Nb<sub>3</sub>Sc<sub>2</sub>Si<sub>4</sub> (space group Pnma), (010) facet, terminated by Si over Sc; r2SCAN meta-GGA; surface energy: 1.90 J/m^2
laurionite-type PbOHI, N substituting for O; r²SCAN with HSE06 band edges; number of unpaired electrons (q = +2): 1; number of unpaired electrons (q = +1): 0.00; number of unpaired electrons (q = 0): 1; number of unpaired electrons (q = -1): 0.00